First-principles data

Formula & System & Method & Remark & Mean optical dielectric constant \\
\hline
tetragonal (P42/nmc) HfO2 with Lu on 6.25% of the cation sites and compensating vacancies on 1.56% of the O sites & clamped to the polar phase's (001) plane at +2% biaxial strain, in its own lowest orientation, one quasi-random Hf30Lu2O63 cell & r²SCAN+rVV10 & not checked against measurements; the tetragonal cell is distorted, and is tetragonal only on average & 4.55 \\
Y,Gd-codoped polar orthorhombic (Pca2_1) ZrO₂ with Y on 3.12% and Gd on 3.12% of the cation sites and compensating vacancies on 1.56% of the O sites & zero external stress, random alloy modelled by one Zr₃₀YGdO₆₃ SQS & r²SCAN & not checked against measurements & 4.96 \\
P42/nmc HfO₂ containing 12.5 cation% Y, 6.25 cation% Ge and compensating vacancies on 3.12% of O sites & zero external stress, random alloy modelled by one Hf₂₆Y₄Ge₂O₆₂ SQS & LDA & not checked against measurements; the tetragonal cell is distorted, and is tetragonal only on average & 5.00 \\
anion-site Se-doped P21/c monoclinic Hf₀.₅Zr₀.₅O₂ at 1.56% of anion sites & zero external stress, random alloy modelled by one Hf₁₆Zr₁₆O₆₃Se SQS & LDA & not checked against measurements & 5.33 \\
Zn-W co-doped m-Hf₀.₅Zr₀.₅O₂ (P21/c), 6.25 cat% Zn and 6.25 cat% W & zero external stress, random alloy modelled by one Hf₁₄Zr₁₄Zn₂W₂O₆₄ SQS & r²SCAN & not checked against measurements & 4.83 \\
monoclinic (P21/c) Hf0.5Zr0.5O2 with La on 6.25% of the cation sites and H on 3.12% of the anion sites & stress-free, one quasi-random Hf15Zr15La2O62H2 cell & PBEsol & not checked against measurements & 5.14 \\
polar orthorhombic HfO₂ (space group Pca2_1) with 12.5% of the cations replaced by Gd and 6.25% of the anions replaced by F & zero external stress, random alloy modelled by one Hf₂₈Gd₄O₆₀F₄ SQS & r²SCAN+rVV10 & not checked against measurements & 4.55 \\
polar orthorhombic (Pca21) HfO₂ with La on 3.12% of the cation sites and V on 3.12% of the cation sites & zero external stress, random alloy modelled by one Hf₃₀LaVO₆₄ SQS & HSE06 & not checked against measurements & 4.47 \\
Hf₀.₅Zr₀.₅O₂ with the monoclinic P21/c structure, Ag acceptors on 6.25% of the cation sublattice, O-site vacancies (4.69%) providing charge compensation & zero external stress, random alloy modelled by one Hf₁₅Zr₁₅Ag₂O₆₁ SQS & r²SCAN & not checked against measurements & 4.68 \\
monoclinic (P21/c) HfO₂ supercell with 6.25 La atoms per 100 cation sites and 1.56 compensating vacancies per 100 O sites, with the dopants filling consecutive cation planes stacked along [001] of the polar phase & fully relaxed Hf₃₀La₂O₆₃ supercell & HSE06 & not checked against measurements & 4.24 \\